MgNi2Al [P4/mmm]
functional: r2SCAN meta-GGA
second-order elastic constant C11: 161 GPa
second-order elastic constant C12: 108 GPa
second-order elastic constant C13: 112 GPa
second-order elastic constant C33: 139 GPa
second-order elastic constant C44: 103 GPa
second-order elastic constant C66: 96.0 GPa

Sc5N4 [R-3m]
functional: r2SCAN meta-GGA
remark: metallic, and in good metals electrons carry most of the heat
vt: 4.72 km/s
average acoustic velocity: 5.24 km/s
θ_Debye: 665 K
κph,min: 1.8 W/mK

NiCu3 [Cmmm]
functional: r2SCAN meta-GGA
ħω_p: 7.08 eV
√⟨v_F²⟩: 6.94 ×10⁵ m/s
figure of merit ρ0λ: 7.33 ×10⁻¹⁶ Ω m²
lowest Drude plasma frequency: 6.49 eV
largest principal plasma frequency: 7.35 eV
resistivity–mean free path product along the best axis: 6.55 ×10⁻¹⁶ Ω m²

TaNb4B6 [Cmmm]
functional: r2SCAN meta-GGA
ε2 at 3 eV excluding the intraband (Drude) term: 15
ε2 at 5 eV excluding the intraband (Drude) term: 13